With r2SCAN+U, we obtain for potassium chromium chloride (KCrCl3) (#9) a computed band-gap energy of 1.20 eV.

With r2SCAN+D4, we obtain for Br4H4N2Se6 (#2) a density of 3.89 g/cc and a ΔE vs. competing phases of 160 meV atom⁻¹.